shorted metal-ferroelectric-metal structure of Pca2_1 ZrO2(001) with W(110) as top and bottom electrodes, 8 cation planes thick, bcc W strained to fit the film, abrupt single-domain model, polarization counted from cubic fluorite, with 1 O added for each outermost cation at its top interface, polarized away from the top interface / RPBE on r²SCAN+rVV10 geometries (remark: not checked against measurements) / out-of-plane electric field in the film (negative if it opposes the polarization): 0.4 MV/cm